Simulation summary

At the r2SCAN+U level, Ag4PuF10 [I4/m] shows a number of 2p electrons per fluorine atom in filled states of 5.6 and an occupied F 2p band center relative to the Fermi level of -3.88 eV.
At the r2SCAN+rVV10 level, lead(IV) sulfide [Pnnm] shows a calculated band gap of 0.62 eV.
At the r²SCAN level, LiLaTh₂N₄ (lithium lanthanum thorium nitride) [Cmcm] shows a second-order elastic constant C11 of 270 GPa, a second-order elastic constant C12 of 59.1 GPa, a second-order elastic constant C13 of 72.9 GPa, a second-order elastic constant C22 of 216 GPa, a second-order elastic constant C23 of 83.8 GPa and a second-order elastic constant C33 of 207 GPa.
According to r²SCAN, the Pd-In-Sn compound Pd₉InSn₂ [P4/mmm] has a number of 4d electrons per palladium atom in filled states of 9.4, an occupied Pd 4d band center relative to the Fermi level of -2.56 eV, a number of 5s electrons per indium atom in filled states of 1.1, an occupied In 5s band center relative to the Fermi level of -5.82 eV, a number of 5p electrons per indium atom in filled states of 1.9 and an occupied In 5p band center relative to the Fermi level of -3.57 eV.